Computed values

1. GaxRu1−xP (x = 0.733) [No. 216], randomly mixed alloy: r2SCAN meta-GGA mean atomic volume 19.6 Å3/atom
2. NixZn1−xWO4 (x = 0.625) [No. 13], randomly mixed alloy: r2SCAN+U mean atomic volume 10.8 Å3/atom
3. Cu2CdSnSeS3 [I-42m], random alloy: r2SCAN meta-GGA mean atomic volume 22.0 Å3/atom
4. MnxGa1−xPd2 (x = 0.5) [No. 62], randomly mixed alloy: r2SCAN meta-GGA mean atomic volume 14.7 Å3/atom
5. rhombohedral ordered In1.5Ga0.5O3 [No. 148]: r2SCAN meta-GGA mean atomic volume 12.2 Å3/atom
6. LiTlO [Pmmn]: r2SCAN+rVV10 mean atomic volume 16.3 Å3/atom
7. Al2.533Y1.467C3 [No. 166], randomly mixed alloy: r2SCAN meta-GGA (remark: The cell didn't keep the structure that is given, since its atoms moved up to 1.5 Å from their sites, so its values are those of a distorted form) mean atomic volume 14.3 Å3/atom
8. rhombohedral Br6HfTl2 [No. 148]: r2SCAN+rVV10 mean atomic volume 31.5 Å3/atom